First-principles data

formula & space group & case & theory & remark & result \\
\hline
ScPd5Sb (scandium palladium antimonide) & #123 & - & AM05 & - & formation energy -0.7 eV per atom \\
Ba2MgSe2I2 & #139 & lattice fixed to that of Ba2MgS2I2 & LDA & - & theoretical E_gap 1.5 eV \\
HgBe3Se4 & P-43m & - & DD-r2SCANH+SOC & - & theoretical smallest direct gap 2.811 eV \\
MoTaC2 (molybdenum tantalum carbide) & #194 & - & r2SCAN & - & cell volume per atom 11 Å³ per atom \\
Ga4BP5 & #82 & - & r2SCAN & - & cell volume per atom 18 Å³ per atom \\
YTiN2 (yttrium titanium nitride) & #166 & lattice fixed to that of YHfN2 & PBEsol+DMFT & - & long-time d-shell moment in the paramagnet (maximum over sites) 0.131 μ_B; largest instantaneous d-electron local moment 1.377 μ_B; mass enhancement m*/m 1.193 \\
BaAu2P4 (barium gold phosphide) & #139 & - & HSE06 & - & formation energy -0.4 eV per atom \\
CuAgB2S4 & I-4 & - & r2SCAN & - & cell volume per atom 15 Å³ per atom \\
ordered Al0.5InGa0.5O3 & #187 & - & PBEsol & - & elastic stiffness constant C33 297.5 GPa; elastic stiffness constant C44 102.0 GPa; isotropic Poisson ratio (VRH) 0.310; polycrystalline longitudinal sound velocity 6.957 km s⁻¹; polycrystalline transverse sound velocity 3.647 km s⁻¹; Debye temperature from elastic wave velocities 542.3 K \\
CaGeO3 perovskite & Pnma & - & r2SCAN+D3(BJ) & without LO-TO splitting & ω_max(Γ) 807 cm^-1 \\
InGa2AlAs4 & Pmm2 & +2.4% biaxial strain in the (100) plane, other dimensions held & r2SCAN+D3(BJ)-ATM & - & theoretical E_gap 0.6 eV \\
alpha-Bi2SeO5 & - & biaxially strained by +4.5% in the (001) plane, cell otherwise fixed & M06-HF & - & theoretical E_gap 10.6 eV \\
W2MoGeC4 & #156 & (11-20) in-plane biaxial strain of -0.5% & PBEsol & without LO-TO splitting & ω_max(Γ) 740 cm^-1 \\
WNbRuCu intermetallic & #10 & - & HSE06 & - & density of electronic states g(E) within roughly 0.2 eV on either side of the Fermi level 0.493 states/eV per atom; average Fermi velocity 5.947 10⁵ m/s \\
RbCdPBr3Cl3 & #1 & - & rev-vdW-DF2 & doubtful & conduction-band effective mass 1.77 m₀ \\
Sn6AsP5 & #8 & - & rVV10 & - & formation energy 0.0 eV per atom \\
B4NAs2Bi & #82 & - & r2SCAN & without LO-TO splitting & ω_max(Γ) 776 cm^-1 \\
TaAlCo4 & F-43m & - & PBEsol & - & isotropic Poisson ratio (VRH) 0.317; polycrystalline longitudinal sound velocity 6.092 km s⁻¹; polycrystalline transverse sound velocity 3.154 km s⁻¹; Debye temperature from elastic wave velocities 462.4 K \\
Ta2N & P63/mmc & on the lattice of Re2N & r2SCAN & - & nearest-neighbor distance averaged over all atoms 2.117 angstrom; mean Ta-site bond distance (CN = 3) 2.117 angstrom \\
ordered Mg0.5Cd0.25Zn0.25Se & #8 & (001) in-plane biaxial strain of +1.6% & PBEsol+D3(BJ) & - & theoretical E_gap 1.4 eV \\
CS2 & R-3c & - & PET-MAD-S 1.6+D3(BJ) (machine-learned potential) & - & cell volume per atom 26 Å³ per atom \\
TiNb3C3 (titanium niobium carbide) & #160 & - & MACE-MPA-0 (machine-learned potential) & - & formation energy -0.6 eV per atom \\
Mg3Zn4O7 (magnesium zinc oxide) & #160 & biaxially strained by +3% in the (0001) plane, cell otherwise fixed & PBEsol & without LO-TO splitting & ω_max(Γ) 605 cm^-1 \\
Ca2ZrMnO6 (calcium zirconium manganese oxide) & #225 & lattice fixed to that of Sr2ZrMnO6 & PET-OMat-S (machine-learned potential) & - & lowest ω_opt(Γ) (< 0 if imaginary) -189.2 cm^-1 \\